Simulation summary

| Compound | System | Method | Remark | Minimum Ir–H interatomic distance [Å] | Minimum Ir–O interatomic distance [Å] | Minimum Ir–Si interatomic distance [Å] | Work function including the monolayer's own dipole [eV] | Bader charge of the monolayer per cell [e] |
|---|---|---|---|---|---|---|---|---|
| Ir(111) under a methylated silica monolayer that faces it with 2 metal-bound oxygens and 2 hydroxyl groups per Si8O12 cell | a model of a low-k dielectric | r2SCAN+rVV10 | an idealized interface | 2.54 | 2.08 | 3.38 | 3.95 | -1.12 |